First-principles data

Formula	Space group	Case	Functional	Volume [Å³ per atom]
CaS2Sn	P4/mmm	biaxially strained by +1.5% in the (001) plane	optB88-vdW	24.7